Calculated properties

PBEsol gives wurtzite AlN with Y on 33.3% of the cation sites ((0001) film at +2% biaxial strain, one quasi-random Al32Y16N48 cell, uniform polarization reversal through the layered hexagonal structure) (remark: the same calculation in r2SCAN+rVV10 missed its lab check; real films switch at far lower fields) a forward-switching intrinsic Ec, from the steepest gradient of the energy–polarization path of 19.7 MV/cm and an intrinsic coercive field from the maximum slope of the switching path, backward of 19.9 MV/cm.